DFT results

Formula, Space group, System, Functional, Remark, Result
Ta2MoWSe8, #6, -, rev-vdW-DF2, -, electronic density of states near the Fermi level (within about 0.4 eV) 0.390 states/eV per atom
Ca2Cu3ZnGa4, #115, "Ga(Cu)× center (5-fold site), supercell of 30 atoms", HISS, -, electronic density of states near the Fermi level (within about 0.4 eV) 0.314 states/eV per atom
AgAl5, #123, "Cd(Al) center (site 1 of 3), 1/20 substitution", DFT (r2SCAN), -, electronic density of states near the Fermi level (within about 0.4 eV) 0.369 states/eV per atom
PtNi5Sn2, #139, -, hybrid DFT (HSE06), -, electronic density of states near the Fermi level (within about 0.4 eV) 0.426 states/eV per atom
TiNi4Al5, P4/mmm, "Zn substituting for Ni (site 2 of 2), 1 in 16", rMS-RPBEl, -, electronic density of states near the Fermi level (within about 0.4 eV) 0.462 states/eV per atom
ScTiNi, #189, "Nb(Sc) center, 1/9 substitution", r2SCAN+SOC, -, electronic density of states near the Fermi level (within about 0.4 eV) 0.814 states/eV per atom
Ti2FeIr, #225, "Va(Ir)× center, supercell of 32 atoms", r2SCAN+rVV10, doubtful, electronic density of states near the Fermi level (within about 0.4 eV) 0.532 states/eV per atom; near-EF spin polarization 33.42 %; net spin magnetization integrated over the cell 4.234 μB; maximum atom-resolved spin moment 1.999 μB
AlB3N3P, #44, -, TM, -, electronic density of states near the Fermi level (within about 0.4 eV) 0.167 states/eV per atom
LaGa2Ge2, #164, "Va(Ga)× center, supercell of 30 atoms", hybrid DFT (HSE06), -, electronic density of states near the Fermi level (within about 0.4 eV) 0.237 states/eV per atom
Sr2Cu4AlGe3, #21, "Pd(Cu) center (site 3 of 3), 1/12 substitution", hybrid DFT (HSE06), -, electronic density of states near the Fermi level (within about 0.4 eV) 0.353 states/eV per atom
SrCaPd4In2, #187, "In(Ca)× center, supercell of 32 atoms", HISS, -, electronic density of states near the Fermi level (within about 0.4 eV) 0.372 states/eV per atom
WTi7Si5Ge3, #6, "Va(Ge)× center (next to 2 Ge, 2 Si, 7 Ti and 1 W), supercell of 32 atoms", hybrid DFT (HSE06), -, electronic density of states near the Fermi level (within about 0.4 eV) 0.486 states/eV per atom
Ca2Pt4AgGa3, #115, "Va(Ga)× center (8-fold site), supercell of 30 atoms", DFT-PBEsol, -, electronic density of states near the Fermi level (within about 0.4 eV) 0.333 states/eV per atom
Zr4InBi, Cmmm, -, DFT-PBEsol, -, electronic density of states near the Fermi level (within about 0.4 eV) 0.937 states/eV per atom
ZrNi4Cu, #216, "Pd(Ni) center, 1/16 substitution", WC, -, electronic density of states near the Fermi level (within about 0.4 eV) 0.717 states/eV per atom
RuGa, #123, biaxially strained by -1.5% in the (001) plane, DFT (r2SCAN), -, electronic density of states near the Fermi level (within about 0.4 eV) 0.771 states/eV per atom